First-principles data

Compound  System  Method  Remark  Result
conversion of [WO₄]²⁻ and C₆H₈O₇ to [WO₂(C₆H₅O₇)(OH)]²⁻ and H₂O in the aqueous phase  ligand, in any protonation state: citrate  r2SCAN-D4/SMD//B3LYP-D4 with no outer waters  not checked against measurements, and ωB97M-V/SMD's mean absolute error on binding constants is 8.1 log units  log10 of the equilibrium constant at 25 °C 19.0
formation of [TiO(C₄H₂O₄)(H₂O)₃] from [Ti(OH)₄(H₂O)₂] and C₄H₄O₄ in aqueous solution with release of 2 H₂O  ligand, in any protonation state: maleate  r2SCAN-D4/SMD//B3LYP-D4 with 12 explicit outer waters  not checked against measurements, and ωB97M-V/SMD's mean absolute error on binding constants is 1.8 log units  log10 of the equilibrium constant at 25 °C 3.9
reaction [Hf(OH)₂(H₂O)₆]²⁺ + C₂H₈O₇P₂ ⇌ [Hf(C₂H₆O₇P₂)(H₂O)₆]²⁺ + 2 H₂O in aqueous solution  ligand, in any protonation state: 1-hydroxyethane-1,1-diphosphonate  r2SCAN-D4/SMD//B3LYP-D4 with no outer waters  not checked against measurements, and ωB97M-V/SMD's mean absolute error on binding constants is 8.1 log units  log10 of the equilibrium constant at 25 °C 16.6
aqueous-phase ligand exchange between [Ge(C₃H₃O₄)(OH)₃] and C₃H₄O₄ yielding [Ge(C₃H₂O₄)₂(H₂O)₂] + H₂O  ligand, in any protonation state: malonate  r2SCAN-D4/SMD//B3LYP-D4 with no outer waters  not checked against measurements, and ωB97M-V/SMD's mean absolute error on binding constants is 8.1 log units  log10 of the equilibrium constant at 25 °C -1.2
aqueous-phase ligand exchange between [Si(OH)₄] and C₆H₈O₇ yielding [Si(C₆H₆O₇)(OH)₂(H₂O)] + H₂O  ligand, in any protonation state: citrate  DLPNO-CCSD(T)/CBS//B3LYP-D4 plus ωB97M-V/SMD solvation with no outer waters  not checked against measurements, and ωB97M-V/SMD's mean absolute error on binding constants is 8.1 log units  log10 of the equilibrium constant at 25 °C -3.8
aqueous-phase ligand exchange between [WO₂(OH)₂(H₂O)₂] and C₂H₄O₂ yielding [WO₂(C₂H₄O₂)(OH)₂(H₂O)] + H₂O  ligand, in any protonation state: acetate  ωB97M-V/SMD//B3LYP-D4 with 12 explicit outer waters  not checked against measurements, and ωB97M-V/SMD's mean absolute error on binding constants is 1.8 log units  log10 of the equilibrium constant at 25 °C -0.5; standard Gibbs energy of reaction at 25 °C 2.6 kJ/mol
aqueous equilibrium [Ti(OH)4(H2O)2] + HSO3⁻ + H⁺ ⇌ [Ti(SO3)(OH)2(H2O)2] + 2 H2O  ligand, in any protonation state: sulfite  r2SCAN-D4/SMD//B3LYP-D4 with 12 explicit outer waters  not checked against measurements, and ωB97M-V/SMD's mean absolute error on binding constants is 1.8 log units  log10 of the equilibrium constant at 25 °C 6.7
substitution step from [TaF₂(OH)₄]⁻ to [TaOF₃(OH)(H₂O)]⁻ in water (HF consumed, H₂O released)  -  r2SCAN-D4/SMD//B3LYP-D4 with 12 explicit outer waters  not checked against measurements, and ωB97M-V/SMD's mean absolute error on binding constants is 1.8 log units  log10 of the equilibrium constant at 25 °C 7.2
substitution step from [VOF₃(OH)(H₂O)]⁻ to [VOF₄(H₂O)]⁻ in water (HF consumed, H₂O released)  -  ωB97M-V/SMD//B3LYP-D4 with 12 explicit outer waters  not checked against measurements, and ωB97M-V/SMD's mean absolute error on binding constants is 1.8 log units  log10 of the equilibrium constant at 25 °C 4.1; standard Gibbs energy of reaction at 25 °C -23.2 kJ/mol
the aqueous equilibrium [Sn(OH)4(H2O)2] + NH3 ⇌ [Sn(NH3)(OH)4(H2O)] + H2O  -  LC-ωPBE-D3(BJ)/SMD//B3LYP-D4 with no outer waters  not checked against measurements, and ωB97M-V/SMD's mean absolute error on binding constants is 8.1 log units  log10 of the equilibrium constant at 25 °C 6.4
the aqueous equilibrium [TaOCl(OH)3(H2O)]⁻ + Cl⁻ + H⁺ ⇌ [TaCl2(OH)4]⁻ + H2O  -  DLPNO-CCSD(T)/CBS//B3LYP-D4 plus ωB97M-V/SMD solvation with no outer waters and a literature proton hydration energy  not checked against measurements, and ωB97M-V/SMD's mean absolute error on binding constants is 8.1 log units  log10 of the equilibrium constant at 25 °C 6.2
substitution step from [SiF₂(OH)₃]⁻ to [SiF₃(OH)₂]⁻ in water (HF consumed, H₂O released)  -  ωB97M-V/C-PCM//B3LYP-D4 with no outer waters  not checked against measurements, and ωB97M-V/SMD's mean absolute error on binding constants is 8.1 log units  log10 of the equilibrium constant at 25 °C 7.8
the aqueous equilibrium [Sb(OH)3] + NH2OH ⇌ [Sb(NH2OH)(OH)3]  ligand, in any protonation state: hydroxylamine  LC-ωPBE-D3(BJ)/SMD//B3LYP-D4 with no outer waters  not checked against measurements, and ωB97M-V/SMD's mean absolute error on binding constants is 8.1 log units  log10 of the equilibrium constant at 25 °C -2.7
the aqueous equilibrium [Sn(OH)4(H2O)2] + C2H2O4 ⇌ [Sn(C2O4)(OH)2(H2O)2] + 2 H2O  ligand, in any protonation state: oxalate  ωB97M-V/SMD//B3LYP-D4 with no outer waters  not checked against measurements, and ωB97M-V/SMD's mean absolute error on binding constants is 8.1 log units  log10 of the equilibrium constant at 25 °C 10.6; standard Gibbs energy of reaction at 25 °C -60.4 kJ/mol
conversion of [SnF₃(OH)₃]²⁻ and HF to [SnF₄(OH)₂]²⁻ and H₂O in the aqueous phase  -  ωB97M-V/C-PCM//B3LYP-D4 with no outer waters  not checked against measurements, and ωB97M-V/SMD's mean absolute error on binding constants is 8.1 log units  log10 of the equilibrium constant at 25 °C 10.0
reaction of [PtCl(OH)₃(H₂O)₂] with H⁺ and Cl⁻ in water to give [PtCl₂(OH)₂(H₂O)₂] and H₂O  -  ωB97M-V/C-PCM//B3LYP-D4 with no outer waters and a literature proton hydration energy  not checked against measurements, and ωB97M-V/SMD's mean absolute error on binding constants is 8.1 log units  log10 of the equilibrium constant at 25 °C 7.1
conversion of [MoO₂F₃(OH)]²⁻ and HF to [MoO₂F₄]²⁻ and H₂O in the aqueous phase  -  ωB97M-V/SMD//B3LYP-D4 with no outer waters  not checked against measurements, and ωB97M-V/SMD's mean absolute error on binding constants is 8.1 log units  log10 of the equilibrium constant at 25 °C 8.1; standard Gibbs energy of reaction at 25 °C -46.0 kJ/mol
formation of [NbO(C₂O₄)(OH)(H₂O)₂] from [NbO(OH)₃(H₂O)₂] and C₂H₂O₄ in aqueous solution with release of 2 H₂O  ligand, in any protonation state: oxalate  r2SCAN-D4/SMD//B3LYP-D4 with no outer waters  not checked against measurements, and ωB97M-V/SMD's mean absolute error on binding constants is 8.1 log units  log10 of the equilibrium constant at 25 °C 8.2
substitution step from [SiF(OH)₄]⁻ to [SiF₂(OH)₃]⁻ in water (HF consumed, H₂O released)  -  LC-ωPBE-D3(BJ)/SMD//B3LYP-D4 with no outer waters  not checked against measurements, and ωB97M-V/SMD's mean absolute error on binding constants is 8.1 log units  log10 of the equilibrium constant at 25 °C 11.4
the aqueous equilibrium [Hf(OH)4(H2O)2] + C3H7NO2 ⇌ [Hf(C3H6NO2)(OH)3(H2O)] + 2 H2O  ligand, in any protonation state: L-alaninate  r2SCAN-D4/SMD//B3LYP-D4 with no outer waters  not checked against measurements, and ωB97M-V/SMD's mean absolute error on binding constants is 8.1 log units  log10 of the equilibrium constant at 25 °C 5.5
aqueous-phase ligand exchange between [RuF₂(OH)₂(H₂O)₂] and HF yielding [RuF₃(OH)(H₂O)₂] + H₂O  -  LC-ωPBE-D3(BJ)/SMD//B3LYP-D4 with no outer waters  not checked against measurements, and ωB97M-V/SMD's mean absolute error on binding constants is 8.1 log units  log10 of the equilibrium constant at 25 °C 3.9
aqueous equilibrium [NbO(OH)4(H2O)]⁻ + H3PO4 ⇌ [NbO(HPO4)(OH)2(H2O)]⁻ + 2 H2O  ligand, in any protonation state: phosphate  ωB97M-V/SMD//B3LYP-D4 with 12 explicit outer waters  not checked against measurements, and ωB97M-V/SMD's mean absolute error on binding constants is 1.8 log units  log10 of the equilibrium constant at 25 °C 4.6; standard Gibbs energy of reaction at 25 °C -26.4 kJ/mol
aqueous-phase ligand exchange between [Zr(OH)₄(H₂O)₂] and CH₄N₂O yielding [Zr(CH₄N₂O)(OH)₄(H₂O)] + H₂O  ligand, in any protonation state: urea  r2SCAN-D4/SMD//B3LYP-D4 with no outer waters  not checked against measurements, and ωB97M-V/SMD's mean absolute error on binding constants is 8.1 log units  log10 of the equilibrium constant at 25 °C 1.2
the aqueous equilibrium [SiO(OH)3]⁻ + C6H5NO2 ⇌ [Si(C6H4NO2)(OH)4]⁻  ligand, in any protonation state: picolinate  PBE0-D3(BJ)/SMD//B3LYP-D4 with 12 explicit outer waters  not checked against measurements, and ωB97M-V/SMD's mean absolute error on binding constants is 1.8 log units  log10 of the equilibrium constant at 25 °C -4.0